Relaxed structures from a DFT study of an O vacancy near the interface of SiO2 on the polar faces of 4H-SiC

They can include metastable forms and reference structures, such as a clean host or a free molecule. Learned potentials proposed many of the starting structures, and made any amorphous part.

A reaction's end (C91H9O62Si120, net moment 1 μB), relaxed in r2SCAN:
282
Lattice="11.0972 0 0 -0.4268 11.089 0 -0.8096 0.6209 25.9901" pbc="T T T"
C 4.061 4.635 0.494
C 4.933 1.634 0.65
C 3.17 7.624 0.615
C 7.961 1.041 0.733
C 0.976 5.3 0.723
C 6.158 6.863 0.695
C 8.275 9.031 0.69
C 10.851 0.114 0.755
C 1.887 2.382 0.754
C 10.015 3.051 0.778
C 7.033 3.89 0.771
C 9.189 6.069 0.797
C 0.184 8.29 0.794
C 5.304 9.818 0.774
C 2.319 10.56 0.75
Si 3.626 2.899 1.228
Si 2.756 5.853 1.164
Si 6.596 2.176 1.346
Si 5.738 5.13 1.287
Si 7.856 7.323 1.339
Si 4.877 8.086 1.324
Si 1.897 8.819 1.333
Si 7.033 10.323 1.265
Si 1.46 0.662 1.372
Si 0.606 3.579 1.379
Si 8.739 4.32 1.379
Si -0.223 6.586 1.426
Si 9.983 9.502 1.368
Si 4.033 11.043 1.358
Si 9.634 1.366 1.49
C 2.75 5.846 3.122
C 6.593 2.154 3.233
C 3.618 2.902 3.159
C 5.726 5.114 3.19
C 7.875 7.322 3.225
C 4.876 8.075 3.21
C 1.904 8.808 3.225
C 7.032 10.315 3.187
C 4.033 11.038 3.238
C 1.467 0.671 3.255
C 9.601 1.391 3.326
C 0.617 3.611 3.259
C 8.735 4.36 3.255
C -0.222 6.575 3.282
C 9.998 9.524 3.252
Si 5.308 3.39 3.84
Si 2.339 4.129 3.818
Si 7.437 5.598 3.849
Si 4.447 6.344 3.819
Si 1.495 7.075 3.846
Si 6.59 8.574 3.831
Si 6.169 0.432 3.858
Si 3.183 1.182 3.853
Si 0.208 1.898 3.917
Si 8.297 2.637 3.886
Si 10.443 4.848 3.887
Si 9.58 7.808 3.883
Si 3.604 9.309 3.861
Si 0.617 10.029 3.875
Si 8.724 10.754 3.895
C 5.309 3.387 5.743
C 2.339 4.131 5.733
C 7.438 5.602 5.744
C 4.45 6.349 5.727
C 1.489 7.079 5.745
C 6.586 8.571 5.734
C 6.166 0.423 5.753
C 3.18 1.179 5.758
C 0.196 1.903 5.794
C 8.293 2.638 5.769
C 10.438 4.855 5.768
C 9.58 7.813 5.768
C 3.603 9.309 5.758
C 0.617 10.035 5.773
C 8.72 10.761 5.778
Si 1.477 0.675 6.404
Si 9.574 1.402 6.389
Si 6.582 2.144 6.379
Si 3.608 2.899 6.387
Si 0.635 3.635 6.382
Si 8.723 4.368 6.374
Si 5.725 5.118 6.362
Si 2.758 5.851 6.382
Si -0.221 6.585 6.372
Si 7.86 7.335 6.364
Si 4.88 8.074 6.372
Si 1.902 8.805 6.39
Si 10.005 9.538 6.4
Si 7.011 10.284 6.397
Si 4.032 11.032 6.391
C 5.72 5.122 8.247
C 7.855 7.344 8.243
C 1.472 0.68 8.296
C 9.57 1.402 8.264
C 6.575 2.137 8.265
C 3.607 2.895 8.289
C 0.637 3.638 8.262
C 8.724 4.368 8.253
C 2.753 5.852 8.282
C -0.22 6.592 8.25
C 4.88 8.075 8.27
C 1.9 8.807 8.283
C 10.003 9.546 8.288
C 7.007 10.291 8.292
C 4.028 11.031 8.291
Si 6.985 3.868 8.846
Si 9.154 6.126 8.834
Si 7.866 0.928 8.925
Si 4.876 1.662 8.946
Si 1.903 2.412 8.93
Si 10.032 3.118 8.858
Si 4.027 4.619 8.923
Si 1.045 5.357 8.916
Si 6.157 6.842 8.895
Si 3.181 7.577 8.921
Si 0.19 8.312 8.908
Si 8.287 9.059 8.915
Si 5.302 9.796 8.93
Si 2.324 10.534 8.923
Si -0.671 11.277 8.916
C 10.041 3.109 10.721
C 6.974 3.86 10.699
C 9.15 6.134 10.685
C 7.867 0.936 10.841
C 1.899 2.422 10.839
C 4.028 4.622 10.832
C 1.041 5.357 10.827
C 6.156 6.843 10.794
C 3.183 7.581 10.829
C 0.182 8.309 10.8
C 8.281 9.063 10.815
C 5.299 9.799 10.838
C 2.317 10.537 10.813
C -0.677 11.288 10.811
C 4.871 1.662 10.879
Si 8.721 4.368 11.116
Si 1.463 0.689 11.423
Si 5.761 5.105 11.401
Si -0.269 6.575 11.408
Si 7.87 7.315 11.404
Si 1.885 8.812 11.43
Si 10.002 9.558 11.412
Si 9.577 1.44 11.467
Si 6.595 2.176 11.472
Si 3.592 2.913 11.51
Si 0.594 3.636 11.467
Si 2.754 5.857 11.464
Si 4.891 8.075 11.474
Si 7.003 10.299 11.47
Si 4.011 11.011 11.496
C 8.726 4.353 12.841
C 1.465 0.693 13.284
C 5.803 5.096 13.283
C -0.3 6.549 13.31
C 7.886 7.289 13.303
C 1.863 8.809 13.305
C 10.001 9.575 13.283
C 9.572 1.469 13.448
C 6.605 2.192 13.412
C 0.555 3.641 13.423
C 2.772 5.873 13.371
C 4.906 8.073 13.415
C 6.995 10.307 13.373
C 4.001 10.993 13.421
C 3.573 2.933 13.475
Si 7.625 5.455 13.815
Si 8.342 2.895 13.904
Si 10.183 4.809 13.867
Si 4.543 6.319 13.93
Si 1.406 7.085 13.908
Si 9.582 7.831 13.866
Si 0.604 10.059 13.901
Si 6.131 0.458 14.03
Si 3.15 1.162 13.985
Si 0.213 1.89 14.007
Si 5.335 3.432 13.982
Si 6.646 8.545 13.989
Si 3.54 9.227 14.048
Si 8.714 10.796 13.955
Si 2.241 4.206 14.052
C 8.708 4.426 15.166
H 1.242 7.156 15.354
O 9.525 7.962 15.498
O 0.664 10.226 15.549
O 5.908 0.531 15.647
O 2.949 1.052 15.627
O 5.49 3.652 15.618
O 4.794 6.204 15.56
O 6.974 8.583 15.624
O 8.728 10.536 15.587
O 0.419 1.676 15.67
O 2.009 4.471 15.672
O 3.311 8.941 15.665
Si 1.515 0.559 16.24
Si 8.476 9.025 16.153
H 8.689 4.467 16.252
Si 5.199 4.964 16.531
H 10.364 1.723 17.066
Si 2.401 5.13 17.108
O 2.388 6.746 17.102
Si 3.056 8.23 17.118
Si 6.048 0.834 17.24
O 7.381 1.766 17.333
O 3.9 4.626 17.427
O 6.306 5.318 17.647
O 8.742 8.968 17.721
O 4.515 8.116 17.79
O 1.215 11.509 17.84
O 9.965 1.464 17.908
O 5.885 10.432 17.897
O 2.088 9.112 18.073
O 1.53 4.525 18.327
Si 8.577 2.122 18.36
O 8.743 3.746 18.45
O 8.943 6.467 18.682
Si 5.517 9.036 18.651
Si 4.691 2.094 18.893
Si 8.374 7.97 18.937
Si 1.459 10.321 18.948
O 6.763 8.076 19.032
O 3.124 2.549 19.127
Si 5.943 4.952 19.23
O 5.609 3.373 19.253
Si 8.753 5.034 19.437
Si 1.994 3.609 19.603
O 0.039 9.999 19.634
O 8.168 1.44 19.771
H 4.875 5.782 19.776
O 4.777 9.427 20.026
O 5.041 1.036 20.07
O 7.286 5.148 20.121
O 0.649 2.886 20.167
O 2.479 10.672 20.179
O 9.038 8.544 20.281
O 9.903 4.792 20.54
Si 4.051 10.728 20.629
O 2.517 4.573 20.84
Si 10.084 9.653 20.812
Si -0.424 3.531 21.222
Si 8.69 1.149 21.265
O 9.236 10.938 21.313
O 9.598 2.431 21.686
O 1.098 6.651 21.707
O -0.203 8.98 22.045
Si 1.712 5.199 22.118
O 7.369 0.956 22.209
O 4.513 10.747 22.18
O 0.473 4.168 22.433
H 6.503 3.812 22.49
Si 0.239 7.589 22.718
Si 5.635 11.542 23.052
O 10.009 6.753 23.173
O 2.566 5.483 23.466
O 5.24 1.565 23.856
O 1.181 7.881 24.01
O 8.844 4.46 24.097
O 4.134 3.695 24.234
O 9.765 2.033 24.306
O 5.089 5.991 24.307
O 3.952 8.192 24.262
O 6.695 8.233 24.282
O 2.378 10.108 24.322
O 8.713 10.378 24.328
O 6.16 10.629 24.265
O 0.002 11.244 24.325
O 2.634 1.58 24.363
Si 9.614 5.871 24.461
Si 3.69 5.172 24.595
Si 4.085 2.2 24.759
Si 5.33 7.512 24.817
Si 2.45 8.554 24.752
Si 7.32 9.669 24.824
Si 1.502 11.318 24.897
Si 9.635 11.63 24.88
Si 8.801 3.122 25.04
O 7.452 2.136 25.324
O -0.074 5.657 25.282
O 8.581 6.773 25.339
H 0.995 3.016 25.649
H 6.254 4.495 25.666
H -0.646 8.864 25.688
H 4.464 10.452 25.671

A reaction's end (C91H9O62Si120, net moment 1 μB), relaxed in r2SCAN:
282
Lattice="11.0972 0 0 -0.4268 11.089 0 -0.8096 0.6209 25.9901" pbc="T T T"
C 4.054 4.636 0.503
C 3.168 7.627 0.623
C 7.957 1.04 0.727
C 4.92 1.64 0.651
C 0.967 5.303 0.721
C 6.151 6.862 0.693
C 8.265 9.03 0.681
C 10.845 0.111 0.756
C 1.88 2.383 0.755
C 10.009 3.053 0.78
C 7.029 3.889 0.769
C 9.177 6.067 0.814
C 0.177 8.289 0.795
C 5.301 9.819 0.773
C 2.313 10.559 0.751
Si 3.617 2.901 1.236
Si 2.749 5.855 1.167
Si 6.591 2.175 1.339
Si 5.733 5.129 1.288
Si 7.847 7.323 1.342
Si 4.874 8.087 1.326
Si 1.89 8.818 1.337
Si 7.029 10.321 1.264
Si 1.454 0.661 1.372
Si 0.601 3.58 1.378
Si 8.733 4.317 1.386
Si -0.231 6.585 1.43
Si 9.975 9.499 1.365
Si 4.028 11.043 1.356
Si 9.629 1.365 1.488
C 2.748 5.843 3.121
C 6.593 2.149 3.227
C 3.616 2.898 3.161
C 5.726 5.11 3.188
C 7.873 7.319 3.225
C 4.876 8.071 3.21
C 1.902 8.804 3.225
C 9.996 9.519 3.248
C 7.032 10.31 3.184
C 4.032 11.034 3.235
C 1.466 0.667 3.253
C 9.6 1.387 3.323
C 0.617 3.608 3.256
C 8.733 4.354 3.258
C -0.223 6.57 3.283
Si 5.308 3.385 3.837
Si 2.338 4.125 3.818
Si 7.436 5.593 3.848
Si 4.447 6.34 3.818
Si 1.495 7.071 3.846
Si 6.59 8.569 3.831
Si 6.169 0.427 3.854
Si 3.182 1.177 3.852
Si 0.209 1.894 3.914
Si 8.297 2.63 3.885
Si 10.443 4.842 3.887
Si 9.579 7.803 3.881
Si 3.604 9.305 3.859
Si 0.616 10.024 3.872
Si 8.725 10.749 3.891
C 6.171 0.414 5.748
C 5.314 3.378 5.738
C 2.344 4.123 5.73
C 7.443 5.593 5.74
C 4.455 6.34 5.723
C 1.494 7.071 5.743
C 6.591 8.562 5.731
C 3.185 1.17 5.755
C 0.202 1.894 5.789
C 8.298 2.628 5.765
C 10.443 4.846 5.765
C 9.585 7.805 5.764
C 3.608 9.301 5.754
C 0.622 10.027 5.768
C 8.725 10.752 5.772
Si 1.483 0.665 6.4
Si 9.58 1.392 6.383
Si 6.587 2.135 6.375
Si 3.614 2.89 6.383
Si 0.641 3.626 6.378
Si 8.728 4.358 6.369
Si 5.731 5.108 6.358
Si 2.764 5.841 6.38
Si -0.215 6.576 6.368
Si 7.866 7.324 6.359
Si 4.886 8.064 6.368
Si 1.909 8.795 6.386
Si 10.012 9.529 6.394
Si 7.016 10.275 6.392
Si 4.038 11.023 6.387
C 8.734 4.355 8.247
C 5.73 5.109 8.242
C -0.209 6.579 8.245
C 7.866 7.328 8.235
C 1.483 0.667 8.29
C 9.581 1.388 8.255
C 6.584 2.124 8.258
C 3.617 2.883 8.283
C 0.647 3.626 8.257
C 2.763 5.839 8.278
C 4.89 8.061 8.264
C 1.911 8.795 8.277
C 10.016 9.533 8.278
C 7.018 10.276 8.284
C 4.038 11.018 8.284
Si 6.996 3.855 8.839
Si 9.166 6.111 8.828
Si 7.878 0.915 8.914
Si 4.886 1.649 8.939
Si 1.914 2.398 8.924
Si 10.043 3.104 8.851
Si 4.038 4.606 8.919
Si 1.057 5.344 8.911
Si 6.168 6.828 8.89
Si 3.193 7.563 8.917
Si 0.202 8.298 8.902
Si 8.302 9.042 8.901
Si 5.312 9.781 8.921
Si 2.336 10.52 8.917
Si -0.659 11.263 8.908
C 10.056 3.092 10.712
C 6.99 3.845 10.691
C 9.168 6.114 10.677
C 7.884 0.919 10.824
C 1.913 2.406 10.831
C 4.044 4.606 10.827
C 1.057 5.34 10.821
C 6.172 6.825 10.789
C 3.199 7.564 10.824
C 0.201 8.291 10.792
C 8.306 9.038 10.793
C 5.315 9.779 10.826
C 2.334 10.521 10.807
C -0.661 11.271 10.801
C 4.885 1.646 10.869
Si 8.737 4.35 11.11
Si 1.48 0.672 11.416
Si 5.777 5.088 11.4
Si -0.252 6.557 11.402
Si 7.889 7.294 11.393
Si 1.903 8.796 11.425
Si 10.022 9.538 11.401
Si 7.031 10.271 11.434
Si 9.592 1.422 11.455
Si 6.611 2.16 11.455
Si 3.606 2.897 11.504
Si 0.609 3.619 11.459
Si 2.77 5.84 11.46
Si 4.907 8.055 11.47
Si 4.029 10.994 11.486
C 8.744 4.333 12.834
C 1.487 0.674 13.275
C 5.821 5.072 13.284
C -0.278 6.529 13.305
C 7.909 7.263 13.29
C 1.887 8.793 13.301
C 10.028 9.553 13.27
C 7.038 10.264 13.312
C 9.591 1.447 13.433
C 6.625 2.17 13.39
C 0.571 3.622 13.412
C 2.789 5.854 13.366
C 4.927 8.047 13.416
C 4.032 10.976 13.414
C 3.588 2.916 13.466
Si 7.642 5.432 13.811
Si 8.361 2.872 13.89
Si 10.201 4.788 13.86
Si 4.559 6.29 13.939
Si 1.427 7.069 13.903
Si 9.604 7.81 13.857
Si 0.627 10.043 13.897
Si 8.738 10.77 13.931
Si 6.197 0.41 13.956
Si 3.174 1.145 13.975
Si 0.231 1.872 13.996
Si 5.35 3.403 13.976
Si 2.252 4.191 14.047
Si 6.673 8.52 13.968
Si 3.565 9.21 14.043
C 8.726 4.4 15.16
H 1.264 7.143 15.35
O 9.549 7.945 15.489
O 0.683 10.221 15.544
O 2.971 1.037 15.614
O 5.484 3.601 15.615
O 4.783 6.142 15.569
O 7.001 8.556 15.6
O 8.748 10.517 15.563
O 5.774 11.436 15.567
O 0.432 1.668 15.658
O 1.997 4.475 15.664
O 3.331 8.935 15.661
Si 8.495 9.011 16.137
Si 1.533 0.559 16.231
H 8.708 4.443 16.247
Si 5.166 4.89 16.547
H 10.298 1.761 17.055
Si 2.386 5.128 17.105
O 2.417 6.747 17.107
Si 3.07 8.237 17.118
Si 6.173 0.655 17.155
O 7.288 1.821 17.401
O 3.861 4.574 17.443
O 6.266 5.269 17.665
O 8.772 8.967 17.704
O 1.641 0.436 17.834
O 4.533 8.145 17.79
O 9.895 1.524 17.901
O 6.161 10.32 17.873
O 2.082 9.115 18.059
O 1.46 4.571 18.312
Si 8.516 2.177 18.393
O 8.69 3.796 18.539
Si 5.604 8.999 18.631
O 9.007 6.495 18.69
Si 8.417 7.989 18.934
Si 1.474 10.338 18.935
O 6.801 7.992 19.027
Si 5.885 5.112 19.27
O 2.975 2.67 19.441
O 5.489 3.562 19.5
Si 8.702 5.11 19.488
Si 1.816 3.76 19.678
H 4.834 6.023 19.716
O 0.063 10.044 19.662
O 5.032 1.048 19.817
O 8.143 1.49 19.808
O 4.88 9.479 19.989
Si 4.442 2.53 20.126
O 7.235 5.324 20.138
O 0.469 3.045 20.217
O 2.517 10.662 20.152
O 9.037 8.622 20.274
Si 4.099 10.768 20.528
O 9.772 4.914 20.674
Si 10.076 9.731 20.82
O 2.365 4.754 20.87
Si 8.665 1.213 21.297
Si -0.55 3.653 21.33
O 9.24 11.026 21.318
H 4.324 2.711 21.579
O 9.504 2.52 21.769
O 1.02 6.767 21.773
O -0.266 9.079 22.098
O 4.505 10.878 22.091
O 7.345 1.018 22.235
Si 1.614 5.317 22.194
O 0.385 4.275 22.523
Si 0.16 7.693 22.78
Si 5.614 11.576 23.054
O 9.941 6.832 23.216
O 2.519 5.558 23.515
O 5.23 1.571 23.907
O 8.835 4.465 24.094
O 1.114 7.957 24.068
O 4.064 3.704 24.212
O 6.125 10.6 24.22
O 9.79 2.044 24.321
O 5.072 5.982 24.31
O 3.93 8.178 24.26
O 6.68 8.226 24.278
O 2.406 10.127 24.331
O 8.684 10.398 24.32
O -0.006 11.218 24.332
O 2.606 1.587 24.365
Si 9.585 5.886 24.471
Si 3.661 5.185 24.607
Si 4.05 2.216 24.767
Si 5.316 7.507 24.816
Si 2.44 8.57 24.766
Si 7.298 9.67 24.811
Si 1.495 11.316 24.899
Si 9.63 11.629 24.883
Si 8.808 3.126 25.041
O 7.466 2.126 25.317
O -0.095 5.671 25.279
O 8.541 6.761 25.358
H 0.992 3.016 25.65
H 6.253 4.5 25.664
H -0.649 8.86 25.69
H 4.461 10.452 25.67

A reaction's end (C91H9O62Si120, net moment 1 μB), relaxed in HSE06:
282
Lattice="11.0972 0 0 -0.4268 11.089 0 -0.8096 0.6209 25.9901" pbc="T T T"
C 4.062 4.635 0.512
C 3.169 7.624 0.633
C 7.966 1.048 0.746
C 4.938 1.634 0.663
C 0.973 5.299 0.734
C 6.157 6.865 0.714
C 8.273 9.037 0.707
C 10.854 0.117 0.777
C 1.89 2.382 0.773
C 10.017 3.052 0.803
C 7.034 3.892 0.79
C 9.19 6.07 0.805
C 0.184 8.292 0.813
C 5.308 9.819 0.789
C 2.321 10.562 0.769
Si 3.631 2.899 1.244
Si 2.754 5.852 1.18
Si 5.738 5.131 1.303
Si 4.876 8.088 1.339
Si 7.035 10.329 1.283
Si 1.462 0.663 1.392
Si 6.599 2.178 1.365
Si 0.61 3.579 1.399
Si 8.74 4.323 1.397
Si -0.223 6.586 1.443
Si 7.857 7.324 1.351
Si 1.897 8.82 1.351
Si 9.982 9.503 1.385
Si 4.037 11.044 1.373
Si 9.635 1.367 1.512
C 2.751 5.845 3.131
C 6.595 2.155 3.248
C 3.621 2.901 3.17
C 5.727 5.115 3.203
C 7.877 7.322 3.236
C 4.877 8.076 3.222
C 1.905 8.808 3.239
C 7.034 10.316 3.199
C 4.035 11.039 3.25
C 1.469 0.67 3.27
C 9.602 1.391 3.344
C 0.62 3.611 3.274
C 8.736 4.361 3.269
C -0.221 6.574 3.296
C 9.998 9.524 3.265
Si 2.342 4.129 3.828
Si 4.447 6.345 3.828
Si 6.591 8.575 3.838
Si 6.17 0.432 3.869
Si 3.185 1.182 3.863
Si 0.211 1.898 3.929
Si 8.298 2.637 3.897
Si 5.309 3.391 3.85
Si 10.445 4.847 3.898
Si 7.437 5.599 3.858
Si 1.497 7.075 3.856
Si 9.581 7.807 3.892
Si 3.606 9.31 3.871
Si 0.618 10.028 3.886
Si 8.725 10.753 3.906
C 5.31 3.385 5.749
C 2.342 4.13 5.738
C 7.439 5.601 5.749
C 4.451 6.348 5.731
C 6.587 8.57 5.737
C 6.167 0.421 5.759
C 3.182 1.177 5.764
C 0.198 1.901 5.801
C 8.294 2.637 5.776
C 10.44 4.854 5.775
C 1.491 7.078 5.75
C 9.582 7.812 5.773
C 3.604 9.309 5.764
C 0.618 10.033 5.779
C 8.72 10.759 5.785
Si 1.479 0.673 6.407
Si 9.575 1.4 6.39
Si 6.582 2.142 6.381
Si 3.61 2.897 6.391
Si 0.638 3.634 6.384
Si 8.724 4.367 6.376
Si 5.726 5.117 6.363
Si 2.76 5.849 6.385
Si -0.219 6.583 6.373
Si 7.861 7.334 6.365
Si 4.881 8.072 6.373
Si 1.904 8.803 6.392
Si 10.006 9.536 6.403
Si 7.011 10.282 6.4
Si 4.034 11.031 6.394
C 5.721 5.12 8.245
C -0.217 6.59 8.248
C 7.856 7.342 8.24
C 1.474 0.677 8.295
C 9.57 1.398 8.261
C 6.575 2.133 8.263
C 3.609 2.892 8.288
C 0.64 3.635 8.26
C 8.725 4.365 8.253
C 2.754 5.849 8.281
C 4.881 8.073 8.268
C 1.902 8.804 8.281
C 10.004 9.543 8.287
C 7.008 10.288 8.29
C 4.03 11.029 8.29
Si 6.985 3.865 8.838
Si 9.156 6.124 8.826
Si 7.867 0.925 8.921
Si 4.877 1.659 8.944
Si 1.905 2.409 8.927
Si 10.035 3.114 8.851
Si 4.028 4.615 8.919
Si 1.047 5.354 8.912
Si 6.158 6.84 8.89
Si 3.183 7.574 8.917
Si 0.192 8.309 8.903
Si 8.288 9.056 8.91
Si 5.303 9.793 8.926
Si 2.327 10.53 8.918
Si -0.67 11.274 8.911
C 10.045 3.102 10.71
C 6.974 3.854 10.687
C 9.153 6.132 10.673
C 7.867 0.932 10.831
C 1.9 2.418 10.831
C 4.03 4.617 10.824
C 1.044 5.351 10.819
C 6.157 6.84 10.785
C 3.185 7.577 10.82
C 0.184 8.305 10.791
C 8.281 9.059 10.807
C 5.3 9.795 10.83
C 2.321 10.533 10.804
C -0.677 11.284 10.8
C 4.872 1.659 10.872
Si 8.723 4.364 11.091
Si 1.465 0.683 11.407
Si 5.763 5.101 11.387
Si -0.267 6.57 11.396
Si 7.872 7.31 11.39
Si 1.888 8.808 11.418
Si 10.003 9.553 11.397
Si 9.576 1.435 11.453
Si 6.596 2.172 11.46
Si 3.593 2.909 11.503
Si 0.595 3.63 11.457
Si 2.757 5.852 11.452
Si 4.893 8.071 11.464
Si 7.004 10.296 11.459
Si 4.014 11.007 11.486
C 8.729 4.348 12.813
C 1.466 0.684 13.262
C 5.808 5.091 13.265
C -0.296 6.54 13.294
C 7.888 7.281 13.285
C 1.867 8.803 13.29
C 10.003 9.568 13.264
C 9.568 1.462 13.423
C 6.608 2.188 13.394
C 0.554 3.633 13.411
C 2.776 5.868 13.355
C 4.909 8.069 13.401
C 6.994 10.303 13.359
C 4.005 10.988 13.408
C 3.572 2.929 13.467
Si 10.183 4.801 13.842
Si 7.629 5.447 13.789
Si 9.585 7.823 13.844
Si 8.345 2.892 13.874
Si 4.548 6.313 13.911
Si 1.409 7.08 13.89
Si 0.606 10.052 13.882
Si 8.716 10.786 13.934
Si 6.133 0.457 14.018
Si 3.147 1.152 13.964
Si 0.208 1.875 13.979
Si 5.339 3.429 13.963
Si 2.238 4.207 14.039
Si 6.652 8.539 13.969
Si 3.542 9.223 14.033
C 8.711 4.417 15.13
H 1.246 7.151 15.336
O 4.806 6.196 15.536
O 9.53 7.95 15.473
O 0.665 10.212 15.525
O 5.915 0.55 15.636
O 2.941 1.018 15.599
O 0.385 1.628 15.632
O 5.504 3.652 15.594
O 6.984 8.574 15.599
O 8.732 10.521 15.563
O 1.994 4.504 15.655
O 3.316 8.946 15.65
Si 8.484 9.012 16.127
Si 1.506 0.544 16.222
H 8.694 4.456 16.214
Si 5.207 4.959 16.506
H 10.34 1.714 17.032
H 1.88 2.601 17.127
Si 2.413 5.146 17.093
O 2.413 6.756 17.066
Si 3.068 8.238 17.102
Si 6.047 0.847 17.23
O 7.381 1.768 17.342
O 3.905 4.615 17.392
O 6.303 5.314 17.63
O 8.75 8.95 17.693
O 4.523 8.137 17.779
O 1.205 11.451 17.82
O 9.966 1.49 17.893
O 5.872 10.448 17.888
O 2.092 9.083 18.076
Si 8.58 2.134 18.359
O 8.736 3.757 18.446
O 1.569 4.599 18.358
Si 5.523 9.051 18.643
O 8.942 6.468 18.69
Si 4.693 2.106 18.891
Si 8.377 7.975 18.922
Si 1.466 10.292 18.947
O 6.77 8.095 19.016
O 3.138 2.581 19.159
O 5.616 3.377 19.245
Si 5.939 4.955 19.212
Si 8.742 5.037 19.441
Si 2.015 3.653 19.619
H 4.863 5.783 19.749
O 0.057 9.982 19.655
O 8.194 1.455 19.775
O 4.797 9.435 20.026
O 5.04 1.038 20.055
O 7.272 5.156 20.112
O 0.662 2.931 20.157
O 2.494 10.661 20.163
O 9.038 8.555 20.262
O 9.88 4.785 20.551
Si 4.061 10.732 20.621
Si 10.084 9.646 20.816
O 2.535 4.596 20.867
Si -0.416 3.54 21.221
Si 8.707 1.152 21.266
O 9.237 10.931 21.311
O 9.634 2.417 21.69
O 1.101 6.656 21.736
Si 1.719 5.205 22.14
O -0.226 8.963 22.057
O 7.38 0.975 22.205
O 4.527 10.767 22.17
O 0.479 4.174 22.432
Si 0.234 7.586 22.74
Si 5.648 11.556 23.047
O 10.012 6.743 23.202
O 2.563 5.476 23.494
O 5.251 1.575 23.857
O 1.177 7.889 24.026
O 8.836 4.457 24.13
O 9.756 2.033 24.331
O 4.143 3.698 24.253
O 5.085 5.997 24.328
O 3.947 8.194 24.285
O 6.688 8.242 24.31
O 2.372 10.109 24.344
O 6.173 10.639 24.256
O 2.648 1.576 24.382
O 8.719 10.38 24.358
O 0.005 11.261 24.351
Si 9.609 5.865 24.488
Si 3.693 5.171 24.616
Si 4.097 2.201 24.769
Si 5.324 7.518 24.838
Si 2.446 8.556 24.771
Si 7.318 9.679 24.84
Si 1.506 11.323 24.918
Si 9.637 11.634 24.905
Si 8.801 3.12 25.071
O -0.084 5.657 25.314
O 7.453 2.14 25.362
O 8.579 6.767 25.364
H 0.998 3.013 25.669
H 6.254 4.498 25.687
H -0.646 8.867 25.709
H 4.47 10.453 25.686
